the aqueous equilibrium [Ge(OH)4] + HF ⇌ [GeF(OH)3(H2O)] was studied in DLPNO-CCSD(T)/CBS//B3LYP-D4 plus ωB97M-V/SMD solvation with no outer waters (remark: not checked against measurements, and ωB97M-V/SMD's mean absolute error on binding constants is 8.1 log units), where its log10 of the equilibrium constant at 25 °C equals 0.6. Within PBE0-D3(BJ)/SMD//B3LYP-D4 with 12 explicit outer waters, [Ge(H2PO4)(OH)3(H2O)](aq) + H3PO4(aq) = [Ge(H2PO4)2(OH)2(H2O)](aq) + H2O (ligand, in any protonation state: phosphate) (remark: not checked against measurements, and ωB97M-V/SMD's mean absolute error on binding constants is 1.8 log units; a species may have a lower form) is found to have a log10 of the equilibrium constant at 25 °C of 3.0. [MoO2(OH)2(H2O)](aq) + C2H5NO2(aq) = [MoO2(C2H4NO2)(OH)(H2O)](aq) + H2O (ligand, in any protonation state: glycinate) was studied in PBE0-D3(BJ)/SMD//B3LYP-D4 with 12 explicit outer waters (remark: not checked against measurements, and ωB97M-V/SMD's mean absolute error on binding constants is 1.8 log units), where its log10 of the equilibrium constant at 25 °C equals -0.3. Within PBE0-D3(BJ)/SMD//B3LYP-D4 with no outer waters, the reaction [TaO(OH)3(H2O)2] + C5H8O2 ⇌ [Ta(C5H7O2)(OH)4] + 2 H2O in aqueous solution (ligand, in any protonation state: acetylacetonate) (remark: not checked against measurements, and ωB97M-V/SMD's mean absolute error on binding constants is 8.1 log units) is found to have a log10 of the equilibrium constant at 25 °C of 9.7. Within LC-ωPBE-D3(BJ)/SMD//B3LYP-D4 with no outer waters and a literature proton hydration energy, the aqueous equilibrium [CrO3Cl]⁻ + Cl⁻ + H⁺ ⇌ [CrO2Cl2(OH)]⁻ (remark: not checked against measurements, and ωB97M-V/SMD's mean absolute error on binding constants is 8.1 log units) is found to have a log10 of the equilibrium constant at 25 °C of -7.9. the addition of H⁺ and Cl⁻ to neutral [AsCl(OH)2] in water to form [AsCl2(OH)] with elimination of H2O was studied in DLPNO-CCSD(T)/CBS//B3LYP-D4 plus ωB97M-V/SMD solvation with no outer waters and a literature proton hydration energy (remark: not checked against measurements, and ωB97M-V/SMD's mean absolute error on binding constants is 8.1 log units), where its log10 of the equilibrium constant at 25 °C equals 5.0. Within r2SCAN-D4/SMD//B3LYP-D4 with no outer waters, the substitution step from [SiO(OH)3]⁻ to [Si(C3H4O3)(OH)3]⁻ in water (C3H6O3 consumed, H2O released) (ligand, in any protonation state: L-lactate) (remark: not checked against measurements, and ωB97M-V/SMD's mean absolute error on binding constants is 8.1 log units) is found to have a log10 of the equilibrium constant at 25 °C of 9.9. Within r2SCAN-D4/SMD//B3LYP-D4 with no outer waters, the reaction [Zr(OH)4(H2O)2] + C4H6O6 ⇌ [Zr(C4H3O6)(OH)(H2O)3] + 2 H2O in aqueous solution (ligand, in any protonation state: L-tartrate) (remark: not checked against measurements, and ωB97M-V/SMD's mean absolute error on binding constants is 8.1 log units) is found to have a log10 of the equilibrium constant at 25 °C of 11.0. Within ωB97M-V/SMD//B3LYP-D4 with no outer waters, the aqueous equilibrium [Ge(OH)5]⁻ + HF ⇌ [GeF(OH)4]⁻ + H2O (remark: not checked against measurements, and ωB97M-V/SMD's mean absolute error on binding constants is 8.1 log units) is found to have a log10 of the equilibrium constant at 25 °C of 10.2 and a standard Gibbs energy of reaction at 25 °C of -58.5 kJ/mol. the aqueous equilibrium [TiO(OH)4]²⁻ + H3PO4 ⇌ [Ti(PO4)(OH)3(H2O)]²⁻ + H2O (ligand, in any protonation state: phosphate) was studied in ωB97M-V/C-PCM//B3LYP-D4 with no outer waters (remark: not checked against measurements, and ωB97M-V/SMD's mean absolute error on binding constants is 8.1 log units), where its log10 of the equilibrium constant at 25 °C equals 24.7. the aqueous-phase ligand substitution step [SiO2(OH)2]²⁻ + C2H4O2 ⇄ [SiO2(C2H3O2)(OH)]²⁻ + H2O (ligand, in any protonation state: acetate) was studied in ωB97M-V/SMD//B3LYP-D4 with no outer waters (remark: not checked against measurements, and ωB97M-V/SMD's mean absolute error on binding constants is 8.1 log units), where its log10 of the equilibrium constant at 25 °C equals 0.1 and its standard Gibbs energy of reaction at 25 °C equals -0.7 kJ/mol. [Ge(OH)4](aq) + C3H6O3(aq) = [Ge(C3H4O3)(OH)2(H2O)](aq) + H2O (ligand, in any protonation state: L-lactate) was studied in ωB97M-V/SMD//B3LYP-D4 with no outer waters (remark: not checked against measurements, and ωB97M-V/SMD's mean absolute error on binding constants is 8.1 log units), where its log10 of the equilibrium constant at 25 °C equals -0.4 and its standard Gibbs energy of reaction at 25 °C equals 2.5 kJ/mol. Within r2SCAN-D4/SMD//B3LYP-D4 with no outer waters and a literature proton hydration energy, the aqueous equilibrium [Hf(OH)4(H2O)2] + H2PO2⁻ + H⁺ ⇌ [Hf(H2PO2)(OH)3(H2O)2] + H2O (ligand, in any protonation state: hypophosphite) (remark: not checked against measurements, and ωB97M-V/SMD's mean absolute error on binding constants is 8.1 log units) is found to have a log10 of the equilibrium constant at 25 °C of 12.7. Within r2SCAN-D4/SMD//B3LYP-D4 with no outer waters, the reaction [Ti(OH)4(H2O)2] + C2H8O7P2 ⇌ [TiO(C2H6O7P2)(H2O)3] + 2 H2O in aqueous solution (ligand, in any protonation state: 1-hydroxyethane-1,1-diphosphonate) (remark: not checked against measurements, and ωB97M-V/SMD's mean absolute error on binding constants is 8.1 log units) is found to have a log10 of the equilibrium constant at 25 °C of 15.3. the reaction of [RuO(H2O)5]²⁺ with HF in water to give [RuF(OH)(H2O)4]²⁺ and H2O was studied in PBE0-D3(BJ)/SMD//B3LYP-D4 with 12 explicit outer waters (remark: not checked against measurements, and ωB97M-V/SMD's mean absolute error on binding constants is 1.8 log units), where its log10 of the equilibrium constant at 25 °C equals -1.3. Within r2SCAN-D4/SMD//B3LYP-D4 with 12 explicit outer waters, the conversion of [Ge(OH)4] to [Ge(C2O4)(OH)2(H2O)2] by uptake of one C2H2O4 molecule in water (ligand, in any protonation state: oxalate) (remark: not checked against measurements, and ωB97M-V/SMD's mean absolute error on binding constants is 1.8 log units) is found to have a log10 of the equilibrium constant at 25 °C of 4.1. the aqueous conversion of TaO(OH)3(H2O)2, HSO4⁻ and H⁺ into Ta(SO4)(OH)3(H2O)2 plus H2O (ligand, in any protonation state: sulfate) was studied in DLPNO-CCSD(T)/CBS//B3LYP-D4 plus ωB97M-V/SMD solvation with no outer waters and a literature proton hydration energy (remark: not checked against measurements, and ωB97M-V/SMD's mean absolute error on binding constants is 8.1 log units), where its log10 of the equilibrium constant at 25 °C equals 3.7. Within LC-ωPBE-D3(BJ)/SMD//B3LYP-D4 with no outer waters, the conversion of [Ge(OH)4] to [Ge(HO2)(OH)3(H2O)] by uptake of one H2O2 molecule in water (ligand, in any protonation state: peroxide) (remark: not checked against measurements, and ωB97M-V/SMD's mean absolute error on binding constants is 8.1 log units) is found to have a log10 of the equilibrium constant at 25 °C of -7.4. Within PBE0-D3(BJ)/SMD//B3LYP-D4 with 12 explicit outer waters, the aqueous equilibrium [WO2(OH)2(H2O)2] + C6H6O3 ⇌ [WO2(C6H5O3)(OH)(H2O)] + 2 H2O (ligand, in any protonation state: maltolate) (remark: not checked against measurements, and ωB97M-V/SMD's mean absolute error on binding constants is 1.8 log units) is found to have a log10 of the equilibrium constant at 25 °C of 7.9. Within ωB97M-V/SMD//B3LYP-D4 with 12 explicit outer waters plus a DLPNO-CCSD(T) correction found without them, the aqueous equilibrium [NbO(OH)4(H2O)]⁻ + H3PO4 ⇌ [NbO(HPO4)(OH)2(H2O)]⁻ + 2 H2O (ligand, in any protonation state: phosphate) (remark: not checked against measurements, and ωB97M-V/SMD's mean absolute error on binding constants is 1.8 log units) is found to have a log10 of the equilibrium constant at 25 °C of 6.2. the aqueous equilibrium [MoO2(OH)2(H2O)] + C2H4O2 ⇌ [MoO2(C2H3O2)(OH)(H2O)2] (ligand, in any protonation state: acetate) was studied in DLPNO-CCSD(T)/CBS//B3LYP-D4 plus ωB97M-V/SMD solvation with no outer waters (remark: not checked against measurements, and ωB97M-V/SMD's mean absolute error on binding constants is 8.1 log units), where its log10 of the equilibrium constant at 25 °C equals -0.7. the aqueous equilibrium [Ge(OH)5]⁻ + C6H8O7 ⇌ [Ge(C6H5O7)(OH)2(H2O)]⁻ + 2 H2O (ligand, in any protonation state: citrate) was studied in PBE0-D3(BJ)/SMD//B3LYP-D4 with no outer waters (remark: not checked against measurements, and ωB97M-V/SMD's mean absolute error on binding constants is 8.1 log units), where its log10 of the equilibrium constant at 25 °C equals 13.2. the aqueous equilibrium [MoOF5]⁻ + HF ⇌ [MoF6(OH)]⁻ was studied in r2SCAN-D4/SMD//B3LYP-D4 with no outer waters (remark: not checked against measurements, and ωB97M-V/SMD's mean absolute error on binding constants is 8.1 log units), where its log10 of the equilibrium constant at 25 °C equals -14.7. the aqueous-phase ligand substitution step [Sn(OH)6]²⁻ + HF ⇄ [SnF(OH)5]²⁻ + H2O was studied in ωB97M-V/SMD//B3LYP-D4 with 12 explicit outer waters plus a DLPNO-CCSD(T) correction found without them (remark: not checked against measurements, and ωB97M-V/SMD's mean absolute error on binding constants is 1.8 log units), where its log10 of the equilibrium constant at 25 °C equals 6.8.